First-principles data

formula & space group & functional & remark & result \\
\hline
tetragonal MgZnSnSe4 & #82 & r2SCAN+rVV10 shifted to the HSE06 gap & - & calculated onset–gap separation (E_onset − E_gap) 0.04 eV; E_onset (direct absorption, α = 10/μm) 2.94 eV; 589 nm absorption coefficient due to k-conserving transitions 0.00 per μm; η_max of an ideal 0.5 μm thick solar cell (direct transitions only) 17.1 % \\
monoclinic RbTlInCl3 & #12 & r2SCAN+rVV10 shifted to the HSE06 gap & - & calculated onset–gap separation (E_onset − E_gap) 0.31 eV; E_onset (direct absorption, α = 10/μm) 2.79 eV; 589 nm absorption coefficient due to k-conserving transitions 0.00 per μm; η_max of an ideal 0.5 μm thick solar cell (direct transitions only) 13.1 % \\
Y2GeRuO8 & C2 & r2SCAN shifted to the HSE06 gap & - & calculated onset–gap separation (E_onset − E_gap) 0.06 eV; E_onset (direct absorption, α = 10/μm) 2.23 eV; 589 nm absorption coefficient due to k-conserving transitions 2.4 per μm; η_max of an ideal 0.5 μm thick solar cell (direct transitions only) 19.8 % \\
Ag2FeAlO4 & P-3m1 & r2SCAN+U shifted to the HSE06 gap & - & calculated onset–gap separation (E_onset − E_gap) 0.34 eV; E_onset (direct absorption, α = 10/μm) 3.28 eV; 589 nm absorption coefficient due to k-conserving transitions 0.00 per μm; η_max of an ideal 0.5 μm thick solar cell (direct transitions only) 6.2 % \\
triclinic Na2MnAuBr6 & #1 & r2SCAN+U+rVV10 shifted to the HSE06 gap & - & calculated onset–gap separation (E_onset − E_gap) 0.07 eV; E_onset (direct absorption, α = 10/μm) 0.70 eV; 589 nm absorption coefficient due to k-conserving transitions 9.2 per μm; η_max of an ideal 0.5 μm thick solar cell (direct transitions only) 19.1 % \\
tetragonal Sr2BiAlO6 & #87 & r2SCAN shifted to the HSE06 gap & - & calculated onset–gap separation (E_onset − E_gap) 0.57 eV; E_onset (direct absorption, α = 10/μm) 3.15 eV; 589 nm absorption coefficient due to k-conserving transitions 0.00 per μm; η_max of an ideal 0.5 μm thick solar cell (direct transitions only) 5.0 % \\
tetragonal Cs4IrO4 & #87 & r2SCAN+rVV10 shifted to the HSE06 gap & - & calculated onset–gap separation (E_onset − E_gap) 0.60 eV; E_onset (direct absorption, α = 10/μm) 3.03 eV; 589 nm absorption coefficient due to k-conserving transitions 0.00 per μm; η_max of an ideal 0.5 μm thick solar cell (direct transitions only) 2.5 % \\
C20H24N2O14Rb2 & P-1 & r2SCAN+rVV10 shifted to the HSE06 gap & - & calculated onset–gap separation (E_onset − E_gap) 0.28 eV; E_onset (direct absorption, α = 10/μm) 2.86 eV; 589 nm absorption coefficient due to k-conserving transitions 0.00 per μm; η_max of an ideal 0.5 μm thick solar cell (direct transitions only) 5.9 % \\
NiMn5O4(BO3)2 & Pmc21 & r2SCAN+U shifted to the HSE06 gap & - & calculated onset–gap separation (E_onset − E_gap) 0.18 eV; E_onset (direct absorption, α = 10/μm) 1.74 eV; η_max of an ideal 0.5 μm thick solar cell (direct transitions only) 25.3 % \\
monoclinic SrBi4S7 & #8 & r2SCAN+rVV10 shifted to the HSE06 gap & - & calculated onset–gap separation (E_onset − E_gap) 0.58 eV; E_onset (direct absorption, α = 10/μm) 2.59 eV; 589 nm absorption coefficient due to k-conserving transitions 0.75 per μm; η_max of an ideal 0.5 μm thick solar cell (direct transitions only) 17.5 % \\
orthorhombic CaTbCuSe2S & #63 & r2SCAN shifted to the HSE06 gap & 4f levels left out & calculated onset–gap separation (E_onset − E_gap) 0.72 eV; E_onset (direct absorption, α = 10/μm) 3.48 eV; 589 nm absorption coefficient due to k-conserving transitions 0.00 per μm; η_max of an ideal 0.5 μm thick solar cell (direct transitions only) 9.6 % \\
monoclinic Tl2UO2S2 & #12 & r2SCAN+rVV10 shifted to the HSE06 gap & - & calculated onset–gap separation (E_onset − E_gap) 0.34 eV; E_onset (direct absorption, α = 10/μm) 2.73 eV; 589 nm absorption coefficient due to k-conserving transitions 0.00 per μm; η_max of an ideal 0.5 μm thick solar cell (direct transitions only) 15.0 % \\
Cm2MoN4 & Fddd & r2SCAN shifted to the HSE06 gap & - & calculated onset–gap separation (E_onset − E_gap) 0.38 eV; E_onset (direct absorption, α = 10/μm) 3.05 eV; 589 nm absorption coefficient due to k-conserving transitions 0.31 per μm; η_max of an ideal 0.5 μm thick solar cell (direct transitions only) 15.5 % \\
WHBr6 & P-1 & r2SCAN+U+rVV10 shifted to the HSE06 gap & - & calculated onset–gap separation (E_onset − E_gap) 0.22 eV; E_onset (direct absorption, α = 10/μm) 1.69 eV; 589 nm absorption coefficient due to k-conserving transitions 20 per μm; η_max of an ideal 0.5 μm thick solar cell (direct transitions only) 25.7 % \\
trigonal Cs3NaNp2O9 & #164 & r2SCAN shifted to the HSE06 gap with spin–orbit coupling & - & calculated onset–gap separation (E_onset − E_gap) 0.26 eV; E_onset (direct absorption, α = 10/μm) 3.67 eV; 589 nm absorption coefficient due to k-conserving transitions 0.00 per μm; η_max of an ideal 0.5 μm thick solar cell (direct transitions only) 11.7 % \\
monoclinic C12H8O2N4 & #12 & r2SCAN+rVV10 shifted to the HSE06 gap & - & calculated onset–gap separation (E_onset − E_gap) 0.37 eV; E_onset (direct absorption, α = 10/μm) 2.73 eV; 589 nm absorption coefficient due to k-conserving transitions 0.00 per μm; η_max of an ideal 0.5 μm thick solar cell (direct transitions only) 11.2 % \\
chalcopyrite CuGaS2 & - & r2SCAN shifted to the HSE06 gap & - & calculated onset–gap separation (E_onset − E_gap) 0.12 eV; E_onset (direct absorption, α = 10/μm) 3.27 eV; 589 nm absorption coefficient due to k-conserving transitions 0.00 per μm; η_max of an ideal 0.5 μm thick solar cell (direct transitions only) 16.9 % \\
Li2ZrGeS4 & P2/m & r2SCAN shifted to the HSE06 gap & - & calculated onset–gap separation (E_onset − E_gap) 1.20 eV; E_onset (direct absorption, α = 10/μm) 2.16 eV; 589 nm absorption coefficient due to k-conserving transitions 8.5 per μm; η_max of an ideal 0.5 μm thick solar cell (direct transitions only) 5.9 % \\
tetragonal Hf2Pd2AlSb & #122 & r2SCAN shifted to the HSE06 gap & - & calculated onset–gap separation (E_onset − E_gap) 0.31 eV; E_onset (direct absorption, α = 10/μm) 1.57 eV; 589 nm absorption coefficient due to k-conserving transitions 37 per μm; η_max of an ideal 0.5 μm thick solar cell (direct transitions only) 18.0 % \\
triclinic KHfCl14 & #1 & r2SCAN+rVV10 shifted to the HSE06 gap & - & calculated onset–gap separation (E_onset − E_gap) 0.01 eV; E_onset (direct absorption, α = 10/μm) 1.27 eV; η_max of an ideal 0.5 μm thick solar cell (direct transitions only) 30.6 % \\
triclinic C24H24MnN2O8 & #2 & r2SCAN+rVV10 shifted to the HSE06 gap & - & calculated onset–gap separation (E_onset − E_gap) 0.09 eV; E_onset (direct absorption, α = 10/μm) 4.29 eV; 589 nm absorption coefficient due to k-conserving transitions 0.00 per μm; η_max of an ideal 0.5 μm thick solar cell (direct transitions only) 3.9 % \\
monoclinic CuAuF6 & #14 & r2SCAN shifted to the HSE06 gap & - & calculated onset–gap separation (E_onset − E_gap) 0.26 eV; E_onset (direct absorption, α = 10/μm) 1.48 eV; 589 nm absorption coefficient due to k-conserving transitions 54 per μm; η_max of an ideal 0.5 μm thick solar cell (direct transitions only) 25.3 % \\
monoclinic Fe2PdBr8 & #12 & r2SCAN+U+rVV10 shifted to the HSE06 gap & - & calculated onset–gap separation (E_onset − E_gap) 0.09 eV; E_onset (direct absorption, α = 10/μm) 3.02 eV; 589 nm absorption coefficient due to k-conserving transitions 0.00 per μm; η_max of an ideal 0.5 μm thick solar cell (direct transitions only) 11.3 % \\
tetragonal GdTbCu2O2Te2 & #99 & r2SCAN shifted to the HSE06 gap & 4f levels left out & calculated onset–gap separation (E_onset − E_gap) 0.19 eV; E_onset (direct absorption, α = 10/μm) 3.24 eV; 589 nm absorption coefficient due to k-conserving transitions 0.00 per μm; η_max of an ideal 0.5 μm thick solar cell (direct transitions only) 14.4 % \\
monoclinic Sr3Co2NbO9 & #5 & r2SCAN+U shifted to the HSE06 gap & - & calculated onset–gap separation (E_onset − E_gap) 0.00 eV; E_onset (direct absorption, α = 10/μm) 1.40 eV; 589 nm absorption coefficient due to k-conserving transitions 22 per μm; η_max of an ideal 0.5 μm thick solar cell (direct transitions only) 33.0 % \\
tetragonal CrHfTiO6 & #102 & r2SCAN+U shifted to the HSE06 gap & - & calculated onset–gap separation (E_onset − E_gap) 0.05 eV; E_onset (direct absorption, α = 10/μm) 2.18 eV; 589 nm absorption coefficient due to k-conserving transitions 7.9 per μm; η_max of an ideal 0.5 μm thick solar cell (direct transitions only) 26.4 % \\
orthorhombic ScNbNi2Sn2 & #31 & r2SCAN shifted to the HSE06 gap & - & calculated onset–gap separation (E_onset − E_gap) 0.56 eV; E_onset (direct absorption, α = 10/μm) 1.32 eV; 589 nm absorption coefficient due to k-conserving transitions 52 per μm; η_max of an ideal 0.5 μm thick solar cell (direct transitions only) 10.8 % \\
tetragonal Zr2FePtSb2 & #122 & r2SCAN shifted to the HSE06 gap & - & calculated onset–gap separation (E_onset − E_gap) 0.53 eV; E_onset (direct absorption, α = 10/μm) 2.19 eV; 589 nm absorption coefficient due to k-conserving transitions 1.8 per μm; η_max of an ideal 0.5 μm thick solar cell (direct transitions only) 15.5 % \\
orthorhombic CaSn2Te3 & #71 & r2SCAN+rVV10 shifted to the HSE06 gap & - & calculated onset–gap separation (E_onset − E_gap) 0.11 eV; E_onset (direct absorption, α = 10/μm) 1.36 eV; 589 nm absorption coefficient due to k-conserving transitions 61 per μm; η_max of an ideal 0.5 μm thick solar cell (direct transitions only) 26.4 % \\
rhombohedral CsICl2 & #166 & r2SCAN+rVV10 shifted to the HSE06 gap & - & calculated onset–gap separation (E_onset − E_gap) 0.33 eV; E_onset (direct absorption, α = 10/μm) 5.15 eV; 589 nm absorption coefficient due to k-conserving transitions 0.00 per μm; η_max of an ideal 0.5 μm thick solar cell (direct transitions only) 0.8 % \\
Rb2BiNpS4 & P2/m & r2SCAN+rVV10 shifted to the HSE06 gap & - & calculated onset–gap separation (E_onset − E_gap) 0.17 eV; E_onset (direct absorption, α = 10/μm) 4.14 eV; 589 nm absorption coefficient due to k-conserving transitions 1.2 per μm; η_max of an ideal 0.5 μm thick solar cell (direct transitions only) 19.7 % \\
orthorhombic Li2PaSe3 & #71 & r2SCAN+rVV10 shifted to the HSE06 gap & - & calculated onset–gap separation (E_onset − E_gap) 0.07 eV; E_onset (direct absorption, α = 10/μm) 3.81 eV; 589 nm absorption coefficient due to k-conserving transitions 1.5 per μm; η_max of an ideal 0.5 μm thick solar cell (direct transitions only) 17.2 % \\